{"formula": "CuNSr", "sg": "P4/mmm, no. 123", "xc": "r2SCAN+rVV10, with faces that a learned potential relaxed and DFT didn't", "nanoparticle formation energy ΔEf at a size of 5 nm, using slab models relaxed only with a machine-learned interatomic potential [eV atom⁻¹]": -0.358}